crystal  space group  case  theory  result
Al1 As4 Ga5 P2  No. 156  C_P (site 2 of 2), 1-in-8 replacement  r2SCAN  lattice parameter along the a axis 3.914 Å; length of lattice vector c 19.45 Å; mean dopant–neighbour distance over the 4 closest atoms 2.068 Å; per-atom volume change ΔV/V0 -1.911 %
Na4 O4 Pt1  No. 87  -  MACE-MPA-0 (machine-learned potential)  arithmetic mean of the Voigt and Reuss shear moduli 17.17 GPa; Young's modulus (Voigt–Reuss–Hill average) 44.80 GPa; elastic constant C11 49.19 GPa; elastic constant C12 17.91 GPa; elastic constant C13 35.48 GPa; elastic constant C33 111.6 GPa